When CaAuScTe3 [P21/m] is calculated with r2SCAN+SOC, the valence-band spin splitting Δv is 0.00 meV, the VB spin-splitting coefficient α is 0.00 eV Å, the SOC-induced conduction-band spin splitting is 0.00 meV and the conduction-band spin-splitting coefficient α is 0.00 eV Å.

We ran r2SCAN+SOC on Tl2CaO4 [Cmcm] and found that its valence-band spin splitting Δv is 0.00 meV, its VB spin-splitting coefficient α is 0.00 eV Å, its SOC-induced conduction-band spin splitting is 0.00 meV and its conduction-band spin-splitting coefficient α is 0.00 eV Å.

When YCuSnS3 [Cmcm] is calculated with r2SCAN+SOC, the valence-band spin splitting Δv is 0.00 meV, the VB spin-splitting coefficient α is 0.00 eV Å, the SOC-induced conduction-band spin splitting is 0.00 meV and the conduction-band spin-splitting coefficient α is 0.00 eV Å.

When LaAgMgTe3 [P21/m] is calculated with r2SCAN+SOC, the valence-band spin splitting Δv is 0.00 meV, the VB spin-splitting coefficient α is 0.00 eV Å, the SOC-induced conduction-band spin splitting is 0.00 meV and the conduction-band spin-splitting coefficient α is 0.00 eV Å.

When CuAuCl4 [C2/c] is calculated with r2SCAN+SOC, the valence-band spin splitting Δv is 0.00 meV, the VB spin-splitting coefficient α is 0.00 eV Å, the SOC-induced conduction-band spin splitting is 0.00 meV and the conduction-band spin-splitting coefficient α is 0.00 eV Å.

We ran r2SCAN+SOC on Cs2K3TlF6 [C2/m] and found that its valence-band spin splitting Δv is 0.00 meV, its VB spin-splitting coefficient α is 0.00 eV Å, its SOC-induced conduction-band spin splitting is 0.00 meV and its conduction-band spin-splitting coefficient α is 0.00 eV Å.

We ran r2SCAN+SOC on BaPdF6 [R-3m] and found that its valence-band spin splitting Δv is 0.00 meV, its VB spin-splitting coefficient α is 0.00 eV Å, its SOC-induced conduction-band spin splitting is 0.00 meV and its conduction-band spin-splitting coefficient α is 0.00 eV Å.

When Cu2SiS3 [Imm2] is calculated with r2SCAN+SOC, the valence-band spin splitting Δv is 3 meV, the VB spin-splitting coefficient α is 0.12 eV Å and the SOC-induced conduction-band spin splitting is 0.00 meV.

When Cs3ScF6 [P4/mnc] is calculated with r2SCAN+SOC, the valence-band spin splitting Δv is 0.00 meV, the VB spin-splitting coefficient α is 0.00 eV Å, the SOC-induced conduction-band spin splitting is 0.00 meV and the conduction-band spin-splitting coefficient α is 0.00 eV Å.

When CdAl2B28 [P1] is calculated with r2SCAN+SOC, the valence-band spin splitting Δv is 2 meV and the SOC-induced conduction-band spin splitting is 2 meV.

We ran r2SCAN+SOC on C14H7Cl2FN2O3 [P-1] and found that its valence-band spin splitting Δv is 0.00 meV, its VB spin-splitting coefficient α is 0.00 eV Å, its SOC-induced conduction-band spin splitting is 0.00 meV and its conduction-band spin-splitting coefficient α is 0.00 eV Å.

We ran r2SCAN+SOC on Cs2BaCdI6 [Fm-3m] and found that its valence-band spin splitting Δv is 0.00 meV, its VB spin-splitting coefficient α is 0.00 eV Å, its SOC-induced conduction-band spin splitting is 0.00 meV and its conduction-band spin-splitting coefficient α is 0.00 eV Å.

When ScInGeBr6 [P312] is calculated with r2SCAN+SOC, the valence-band spin splitting Δv is 60 meV, the VB spin-splitting coefficient α is 0.27 eV Å and the SOC-induced conduction-band spin splitting is 8 meV.

When C18H10Cl2 [P-1] is calculated with r2SCAN+SOC, the valence-band spin splitting Δv is 0.00 meV, the VB spin-splitting coefficient α is 0.00 eV Å, the SOC-induced conduction-band spin splitting is 0.00 meV and the conduction-band spin-splitting coefficient α is 0.00 eV Å.

We ran r2SCAN+SOC on FrAcS2 [R-3m] and found that its valence-band spin splitting Δv is 0.00 meV, its VB spin-splitting coefficient α is 0.00 eV Å, its SOC-induced conduction-band spin splitting is 0.00 meV and its conduction-band spin-splitting coefficient α is 0.00 eV Å.

When Ca5Sn3S11 [P-1] is calculated with r2SCAN+SOC, the valence-band spin splitting Δv is 0.00 meV, the VB spin-splitting coefficient α is 0.00 eV Å, the SOC-induced conduction-band spin splitting is 0.00 meV and the conduction-band spin-splitting coefficient α is 0.00 eV Å.

When KSrBO3 [P63/mmc] is calculated with r2SCAN+SOC, the valence-band spin splitting Δv is 0.00 meV, the VB spin-splitting coefficient α is 0.00 eV Å, the SOC-induced conduction-band spin splitting is 0.00 meV and the conduction-band spin-splitting coefficient α is 0.00 eV Å.

When BaSiO3 [P21/c] is calculated with r2SCAN+SOC, the valence-band spin splitting Δv is 0.00 meV, the VB spin-splitting coefficient α is 0.00 eV Å, the SOC-induced conduction-band spin splitting is 0.00 meV and the conduction-band spin-splitting coefficient α is 0.00 eV Å.

We ran r2SCAN+SOC on CdAlIO6 [P-31c] and found that its valence-band spin splitting Δv is 0.00 meV, its VB spin-splitting coefficient α is 0.00 eV Å, its SOC-induced conduction-band spin splitting is 0.00 meV and its conduction-band spin-splitting coefficient α is 0.00 eV Å.

When AgCuIn2S4 [I-4] is calculated with r2SCAN+SOC, the valence-band spin splitting Δv is 1 meV, the VB spin-splitting coefficient α is 0.07 eV Å, the SOC-induced conduction-band spin splitting is 0.00 meV and the conduction-band spin-splitting coefficient α is 0.08 eV Å.

We ran r2SCAN+SOC on HgAlTeBr [P3m1] and found that its valence-band spin splitting Δv is 19 meV, its SOC-induced conduction-band spin splitting is 60 meV and its conduction-band spin-splitting coefficient α is 0.50 eV Å.

When Cs2NaSe2 [C2/m] is calculated with r2SCAN+SOC, the valence-band spin splitting Δv is 0.00 meV, the VB spin-splitting coefficient α is 0.00 eV Å, the SOC-induced conduction-band spin splitting is 0.00 meV and the conduction-band spin-splitting coefficient α is 0.00 eV Å.

We ran r2SCAN+SOC on Sr4SnTe5 [I4] and found that its valence-band spin splitting Δv is 0.00 meV and its SOC-induced conduction-band spin splitting is 13 meV.

We ran r2SCAN+SOC on RbLiRe2O8 [C2/m] and found that its valence-band spin splitting Δv is 0.00 meV, its VB spin-splitting coefficient α is 0.00 eV Å, its SOC-induced conduction-band spin splitting is 0.00 meV and its conduction-band spin-splitting coefficient α is 0.00 eV Å.

We ran r2SCAN+SOC on C17H16N2O5 [Cc] and found that its valence-band spin splitting Δv is 0.00 meV and its SOC-induced conduction-band spin splitting is 0.00 meV.

When BaCaMgP2 [Cmc21] is calculated with r2SCAN+SOC, the valence-band spin splitting Δv is 0.00 meV, the VB spin-splitting coefficient α is 0.09 eV Å and the SOC-induced conduction-band spin splitting is 0.00 meV.

When Fr2Ga2As2O [C2/m] is calculated with r2SCAN+SOC, the valence-band spin splitting Δv is 0.00 meV, the VB spin-splitting coefficient α is 0.00 eV Å, the SOC-induced conduction-band spin splitting is 0.00 meV and the conduction-band spin-splitting coefficient α is 0.00 eV Å.

We ran r2SCAN+SOC on K2ZrGe2O6 [C2/m] and found that its valence-band spin splitting Δv is 0.00 meV, its VB spin-splitting coefficient α is 0.00 eV Å, its SOC-induced conduction-band spin splitting is 0.00 meV and its conduction-band spin-splitting coefficient α is 0.00 eV Å.

We ran r2SCAN+SOC on Li6CaCeO6 [P-31c] and found that its valence-band spin splitting Δv is 0.00 meV, its VB spin-splitting coefficient α is 0.00 eV Å, its SOC-induced conduction-band spin splitting is 0.00 meV and its conduction-band spin-splitting coefficient α is 0.00 eV Å.

We ran r2SCAN+SOC on CaY2F8 [C2/m] and found that its valence-band spin splitting Δv is 0.00 meV, its VB spin-splitting coefficient α is 0.00 eV Å, its SOC-induced conduction-band spin splitting is 0.00 meV and its conduction-band spin-splitting coefficient α is 0.00 eV Å.

When Y2Cu2O2TeSe [P4mm] is calculated with r2SCAN+SOC, the valence-band spin splitting Δv is 0.00 meV, the VB spin-splitting coefficient α is 0.05 eV Å, the SOC-induced conduction-band spin splitting is 0.00 meV and the conduction-band spin-splitting coefficient α is 0.14 eV Å.

When YAuO2 [R-3m] is calculated with r2SCAN+SOC, the valence-band spin splitting Δv is 0.00 meV, the VB spin-splitting coefficient α is 0.00 eV Å, the SOC-induced conduction-band spin splitting is 0.00 meV and the conduction-band spin-splitting coefficient α is 0.00 eV Å.